r²SCAN+rVV10 run on β-Si3N4(0001) surface with OH and NH densities of 6.0 and 6.0 nm⁻², respectively, reaction O-H* + Ru(EtCp)(NC4H4) → O-Ru(EtCp)* + pyrrole (Ru(EtCp)(NC4H4) = (ethylcyclopentadienyl)(pyrrolyl)ruthenium), 1.50 nm² supercell (remark: the slab has a lower form) finished: length of the new Ru-O bond in the product = 1.94 Å
CCSD(T)//ωB97X-D3(BJ) run on gas-phase dissociative ionization e⁻ + GeMeI2 → GeMeI⁺ + I + 2 e⁻ (remark: not checked against measurements) finished: thermochemical threshold energy at 0 K = 9.87 eV
r²SCAN+rVV10 with PBEsol's Born charges and ε∞ run on rutile TiO2, (110) film clamped to the lattice of RuO2, space group Cmm2, the ideal rutile cell's axes a ≤ b, single domain at 0 K and fixed strain (remark: this method missed its lab check; the cell is polar, so this may be a frozen ferroelectric's response; undoped rutile TiO2 comes out much too soft) finished: permittivity between fields of ±1 MV/cm (normal to the film) = 176, polarization induced by 1 MV/cm (normal to the film) = 15.52 μC/cm², energy density stored at 1 MV/cm (normal to the film) = 7.73 J/cm³
B2GP-PLYP-D3(BJ)//ωB97X-D3(BJ) run on production of NH2⁻ plus MoOCl by dissociative attachment of a free electron to vapor-phase MoOCl(NH2) (remark: not checked against measurements; a ground state's spin is unsure) finished: thermochemical threshold energy at 0 K = 3.10 eV
rev-vdW-DF2 run on Nb_Mo in free-standing monolayer 2H-MoS2 under 4% biaxial tensile strain (remark: such values missed their lab check) finished: transition level above valence band (+1/0) = -0.26 eV, transition level below conduction band (+1/0) = 1.16 eV, transition level relative to the vacuum level (+1/0) = -6.20 eV, transition level above valence band (0/-1) = 0.44 eV, transition level below conduction band (0/-1) = 0.47 eV, transition level relative to the vacuum level (0/-1) = -5.50 eV
r2SCAN run on amorphous In-Ga-O with In:Ga = 3:1, Ga atom (bonded to 4 O; 3.52 Å from the defect) at an O vacancy holding one H (charge +1; as H on metal; the missing O was bonded to 1 In and 2 Ga; nearest metals Ga at 1.7 Å, In at 2.2 Å, Ga at 2.4 Å, Ga at 2.7 Å and Ga at 3.5 Å) (remark: such values missed their lab check; a learned potential made the glass) finished: quadrupole coupling C_Q of ⁷¹Ga = -13.9 MHz, field-gradient asymmetry η = 0.88
transition-state theory with Eckart tunneling on ωB97M-V//ωB97X-D3(BJ) run on the gas-phase oxygen transfer Rh(acac) + N2O → RhO(acac) + N2, acac: acetylacetonate (remark: this method missed its lab check on rates; a ground state's spin is unsure) finished: log10 of the rate constant in cm³ molecule⁻¹ s⁻¹ (100 °C, high-pressure limit) = -20.9, log10 of the rate constant in cm³ molecule⁻¹ s⁻¹ (200 °C, high-pressure limit) = -19.4, log10 of the rate constant in cm³ molecule⁻¹ s⁻¹ (300 °C, high-pressure limit) = -18.5, log10 of the rate constant in cm³ molecule⁻¹ s⁻¹ (400 °C, high-pressure limit) = -17.8
transition-state theory on r²SCAN+rVV10 run on clean (0001) surface of cobalt, reaction Ru(EtCp)2 → Ru(EtCp)* + EtCp* (Ru(EtCp)2 = bis(ethylcyclopentadienyl)ruthenium) at a full inhibitor layer of 3-hexyne (bound by hexyne → C6H9* + ½ H2; 3.4 per nm²), 10 Pa gas pressure, 1.47 nm² cell (remark: not checked against measurements; a surface atom is drawn up, over an unknown barrier; from a constrained structure, not a true saddle; with estimated vibrations) finished: log10 of the prefactor of the reaction from the adsorbed state in s⁻¹ (250 °C) = 13.1, log10 of the rate constant of the reaction from the adsorbed state in s⁻¹ (250 °C) = -46.4
HSE06 ΔSCF on r²SCAN geometries run on amorphous In-Ga-Zn oxide (In:Ga:Zn = 2:1:2), O atom (neighbours In at 2.08 Å (which has 5 O), Ga at 2.11 Å (5 O), In at 2.18 Å (5 O), In at 2.25 Å (6 O)), defect-free, quenched sample 3 (remark: not checked against measurements; a learned potential made the glass) finished: core-level O 1s binding-energy shift (relative to its element's mean in the defect-free film) = -0.14 eV
HSE06 run on Al2O3-on-silicon system with (001) substrate orientation, O atom (bonded to 1 Si at 1.68 Å and 2 Al at 1.84 to 2.10 Å; 1.8 Å from the defect's centre; 1.2 Å into the amorphous Al2O3 from the interface) at an O vacancy (charge 0; 0.2 Å into the amorphous Al2O3 from the interface) in a stack (remark: one small model of the interface; includes a wider rearrangement of the stack) finished: intrinsic-atomic-orbital (IAO) charge of O (ground state) = -0.85 e
r²SCAN-D4/SMD//B3LYP-D4 run on the aqueous cleavage of the Ge-O bond of Ge(GeH3)3-OH (a cluster model of germanium) by HF with H3O⁺, 3 further explicit waters, etchant at 1 mol/L, its parts already together, associative path (remark: this method missed its lab check) finished: Gibbs energy of the reactant complex relative to the separated reactants (25 °C) = 9.4 kJ/mol, Gibbs energy of the first transition state relative to the separated reactants (Ge-F forms and H transfer, 25 °C) = 19.7 kJ/mol, Gibbs energy of the intermediate relative to the separated reactants (adduct, 25 °C) = 13.2 kJ/mol, Gibbs energy of the second transition state relative to the separated reactants (Ge-O breaks and H transfer, 25 °C) = 12.6 kJ/mol, Gibbs energy of the product complex relative to the separated reactants (25 °C) = -1.8 kJ/mol
HSE06 run on α-quartz SiO2 (P3221), C on Si's site next to Mg on Si's site, charge -1, spin 1/2, about C1 symmetry, nucleus: Si with 4 O at 1.56 to 1.65 Å, 4.66 Å from the atom with the most spin (remark: the isotropic part lacks core polarization) finished: isotropic ²⁹Si hyperfine coupling a = -1.16 MHz, axial ²⁹Si hyperfine coupling b (A∥ = a + 2b) = -0.24 MHz
HSE06 on r²SCAN+rVV10 geometries run on rock salt GaN with Zn on 16.7% of the cation sites and Ti on 16.7% of the cation sites, stress-free, one quasi-random Ga32Zn8Ti8N48 cell (remark: not checked against measurements) finished: highest filled level relative to the wurtzite phase's (aligned at the anions) = 0.06 eV, lowest empty level relative to the wurtzite phase's (aligned at the anions) = -0.20 eV
HSE06 run on Ga DB backed by three N atoms near the Al0.25Ga0.75N(0001)/Al2O3 interface, 0.9 Å into the Al0.25Ga0.75N from interface 1, the Ga face, (0001), of Al0.25Ga0.75N against Al2O3, total charge 0, reaction: Ga-H + HF → Ga-F + H2 (remark: one path at one site in one model; an end point may not be fully relaxed; not checked against measurements) finished: forward barrier = 0.33 eV
rev-vdW-DF2 run on reaction Ta(N(CH3)2)(NH3)* → Ta(HN(CH3)2)(NH2)* on N-terminated ε-TaN(10-11) (remark: this method puts whole depositions too far uphill) finished: reaction energy (each species adsorbed separately) = -0.23 eV
DD-PBE0 on HSE06 geometries run on wurtzite GaN (P6_3mc), V_Ga–Al_Ga, charge -1, spin 1, about C1 symmetry, nucleus: Ga with 4 N at 1.92 to 1.96 Å, 1.92 Å from the atom with the most spin, the 3rd highest in isotropic coupling's size of 3 such (remark: the isotropic part lacks core polarization) finished: isotropic ⁶⁹Ga hyperfine coupling a = -47.1 MHz, axial ⁶⁹Ga hyperfine coupling b (A∥ = a + 2b) = 0.59 MHz
LAK on r²SCAN geometries run on low-density non-crystalline InGaZnO4 (mass density 4.75 g/cm³), H atom (neighbours Zn at 1.64 Å (which has 3 O), In at 2.12 Å (4 O), Zn at 2.13 Å (4 O); nearest O at 2.48 and 2.61 Å) at interstitial H (charge -1; as H on metal; nearest metals Zn at 1.6 Å, In at 2.1 Å, Zn at 2.1 Å, Ga at 3.0 Å and In at 3.2 Å) (remark: such values missed their lab check, which had only other elements; a learned potential made the glass; usually not the lowest form at this charge) finished: quadrupole coupling C_Q of ²H = 0.051 MHz, field-gradient asymmetry η = 0.61
PBE0-D3(BJ) run on gas-phase reaction Hf(CH3)2Cp2 → HfCp2 + C2H6 (remark: not checked against measurements; a ground state's spin is unsure) finished: reaction enthalpy at 298 K = 207.6 kJ/mol, reaction entropy at 298 K and 1 bar = 156 J/(mol K)
ωB97M-V/C-PCM//B3LYP-D4 run on Si–O bond-breaking reaction of water with Si(OSiH3)2F-OSiH3 (a cluster mimicking SiO2) promoted by H2PO4⁻(aq), microsolvated by 3 extra waters, 1 mol/L etchant, associative route (remark: this method missed its lab check; the change with temperature is unreliable) finished: log10 of the Eyring rate per bond in s⁻¹ (80 °C, 1 mol/L of etchant) = 2.8, log10 of the Eyring rate per bond in s⁻¹ (160 °C, 1 mol/L of etchant) = 2.7
ωB97M-V//PBE0-D3(BJ) in PySCF run on gas-phase reaction CH3CHCHN(CH3)CH3 → CH3N(CH3)CHCHCH2 + H (remark: not checked against measurements) finished: reaction enthalpy at 298 K = 351.9 kJ/mol
PBE0-D3(BJ)//ωB97X-D3(BJ) run on gas-phase ion-pair formation e⁻ + GaEtCl → GaCl⁻ + C2H5⁺ + e⁻ (remark: not checked against measurements) finished: thermochemical threshold energy at 0 K = 8.61 eV
ωB97M-V/SMD//B3LYP-D4 run on Al-O bond breaking by H3PO4(aq) in Al2O3 modeled as an AlF2(H2O)-OAl(OH)2(H2O) cluster, microsolvated by 3 extra waters, 1 mol/L etchant, metal binds the entering ligand first (remark: this method missed its lab check; includes the metal's uptake of water; the metal may hold too few waters; forms with a further bridge, which can be much lower, were left out) finished: electronic energy of the reactant complex relative to the separated reactants = -93.0 kJ/mol, electronic energy of the first transition state relative to the separated reactants (Al-O forms) = -80.5 kJ/mol, electronic energy of the intermediate relative to the separated reactants (with the bond whole and a new group other than water on the metal) = -126.9 kJ/mol, electronic energy of the second transition state relative to the separated reactants (Al-O breaks) = -88.5 kJ/mol, electronic energy of the product complex relative to the separated reactants = -102.9 kJ/mol
HSE06 (relaxed in HSE06) run on fluorine interstitial (F_i) in amorphous In-Ga oxide with In:Ga = 1:1, site where it relaxes to a fluoride ion in the -1 charge state, F coordinated to two Ga (2.02, 2.06 Å) and one In (2.40 Å), Fermi level at the CBM, referenced to ½F2 (remark: a learned potential made the glass; not checked against measurements; one site in one model) finished: formation energy (charge -1) = -2.91 eV
rev-vdW-DF2 run on Ni(MeCp)2 adsorbed on bare Cu(111), coverage 1.14 per nm², intact finished: shortest bond from adsorbate C to surface Cu = 2.45 Å